When neutral hydrogen at an interstitial site in tetragonal SrIrSi [P4/nmm, No. 129] (24-atom cell, from the pure elements) is calculated with MS2 (remark: doubtful: it includes the strain energy of another functional's geometry), the E<sub>f</sub> is -0.67 eV.
We ran HSE06 on tetragonal Ag<sub>3</sub>Cu<sub>7</sub>(101) surface [P4/mmm, No. 123] (8.4 Å film) (remark: doubtful: it includes the strain energy of another functional's geometry) and found that its surface energy σ is 1.18 J/m^2.
When tetragonal Pd<sub>8</sub>Cu [I4/mmm, No. 139] is calculated with HSE06, the electronic density of states near the Fermi level (within about 0.2 eV) is 0.942 states/eV per atom.
When a chromium substitutional on gallium in chalcopyrite CuGaTe<sub>2</sub> (1 in 10) is calculated with PBEsol, the total spin moment per cell is 3 μB and the highest spin moment of any atom is 3.275 μB.
When tetragonal Pd<sub>6</sub>SnTe<sub>2</sub>(100) surface [I4mm, No. 107] (4.0 Å film) is calculated with HSE06 (remark: doubtful: the k-mesh, or the interpolation on it, may be too coarse), the work function is 4.85 eV.
When ScTi3In3 [P63/m] is calculated with PBEsol, the bulk modulus K is 93 GPa.
We ran r2SCAN on tetragonal La<sub>5</sub>Ga<sub>4</sub>Al(101) surface [P4/mmm, No. 123] (3.6 Å film) and found that its avg. NN distance r<sub>NN</sub> is 2.984 Å, its height difference between the highest and lowest nuclei in the film is 3.913 Å and its separation of the closest pair of atoms is 2.858 Å.
We ran r2SCAN on a neutral Si vacancy (site 4 of 7) in Ge3Si7C2 [Cm] (36-atom cell) and found that its electronic density of states near the Fermi level (within about 0.4 eV) is 0.163 states/eV per atom.
When a niobium substitutional on scandium in cubic ScZrRuIr [F-43m, No. 216] (1 in 8) is calculated with r2SCAN+SOC, the electronic density of states near the Fermi level (within about 0.4 eV) is 0.548 states/eV per atom.
When tetragonal Cu<sub>4</sub>NiAgAl<sub>6</sub> [I4/mmm, No. 139] is calculated with LDA (remark: doubtful: it includes the strain energy of another functional's geometry), the formation enthalpy is -0.22 eV per atom.
We ran r2SCAN on a neutral missing nickel atom in hexagonal Sr<sub>2</sub>NiCuSb<sub>2</sub> [P-6m2, No. 187] (24-atom cell, from the pure elements) and found that its E<sub>f</sub> is -0.07 eV.
When cubic La<sub>6</sub>CSb<sub>2</sub>(111) surface [Fm-3m, No. 225] (11.5 Å film) is calculated with r2SCAN, the avg. NN distance r<sub>NN</sub> is 2.749 Å, the height difference between the highest and lowest nuclei in the film is 8.827 Å and the separation of the closest pair of atoms is 2.463 Å.